At the r²SCAN+D3(BJ) level, substitutional Se on the Cl site in teepleite (Na2H4BO4Cl) (1 in 4) shows a calculated largest gap near EF of 4.752 eV and a calculated gap between the highest occupied and lowest unoccupied levels of 0.000 eV.
According to DFT (PBEsol), Ga19Pb2N9P12 in P1, triclinic (far pair) (remark: doubtful: the cells may differ in a second way, such as a distortion that only some of them made, so their differences needn't come from the stated change) has an E(pair) − E(isolated defects) of -0.281 eV.
According to DFT (r2SCAN), ScInZnSe3 in Cmcm, orthorhombic has a calculated energy gap of 1.4 eV.
According to BEEF-vdW, Mo2VSe6 in Cm, monoclinic has a D(E) averaged from about 0.4 eV below to about 0.4 eV above EF of 0.376 states/eV per atom, a DOS spin polarization near EF of -10.57 % and a highest spin magnetic moment among all atomic sites of 0.535 Bohr magnetons.
At the rev-vdW-DF2 level, the neutral P vacancy (site 1 of 5) in B6P5As in Cm, monoclinic (24-atom cell) shows a total spin magnetic moment of the cell of 0.999 Bohr magnetons and a highest spin magnetic moment among all atomic sites of 0.299 Bohr magnetons.
According to hybrid DFT (HSE06), the neutral O vacancy in BaFeTeO6 in P312, trigonal (27-atom cell) has a calculated largest gap near EF of 2.336 eV, a calculated gap between the highest occupied and lowest unoccupied levels of 2.336 eV, a total spin magnetic moment of the cell of 14 Bohr magnetons and a highest spin magnetic moment among all atomic sites of 4.127 Bohr magnetons.
At the hybrid DFT (HSE06) level, a CsRbY2Se4(11-20) slab in P-6m2, hexagonal (10.4 Å film) shows a CBM depth below vacuum of 1.9 eV.
According to r²SCAN+SOC, the (100) surface of CrAl4 in I4/m (9.7 Å film) (remark: doubtful) has a calculated energy gap of 0.0 eV.
According to DFT (r2SCAN), substitutional Mg on the Bi site in AuBiOS in Cmme, orthorhombic (1 in 8) has a unit-cell parameter a of 5.670 Å, a lattice parameter b of 5.583 Å, a lattice constant c of 9.249 Å, an average distance from the dopant site to its 4 nearest neighbors of 2.085 Å and a lattice volume change on a per-atom basis of -0.759 %.
At the DFT (r2SCAN) level, Mn3Co2Ge3 in P63/mcm, hexagonal shows a D(E) averaged from about 0.4 eV below to about 0.4 eV above EF of 0.564 states/eV per atom, a DOS spin polarization near EF of -39.93 % and a highest spin magnetic moment among all atomic sites of 3.404 Bohr magnetons.
At the DFT (LDA) level, a 2D sheet of Nb2W2O11 in R-3m, rhombohedral (1 layer) shows a calculated smallest direct gap of 2.347 eV.
According to r²SCAN+D3(BJ)-ATM, a K2SrZn2S4(0 1 0) slab in C2/m, monoclinic (8.0 Å film) has a surface energy γ of 0.7 J m-2.
According to HSE03, LaCu2Zn10 in P-1 has a D(E) averaged from about 0.4 eV below to about 0.4 eV above EF of 0.292 states/eV per atom.
According to DFT (PBEsol), Hf4Ti2Si3Ge in Amm2, orthorhombic has an average volume per atom of 17 Å3/atom.
According to DFT (PBEsol), substitutional Sn on the Nb site in Ba2LaNbO6 in C2/m, monoclinic (25% Sn) has a total spin magnetic moment of the cell of 1 Bohr magnetons and a highest spin magnetic moment among all atomic sites of 0.077 Bohr magnetons.
According to DFT (r2SCAN), the neutral Ge vacancy in Ti6PtGe2 in P-62m, hexagonal (27-atom cell) has an average outward movement of the atoms coordinating the defect site of 0.026 Å and a maximum change in position of a host atom of 0.123 Å.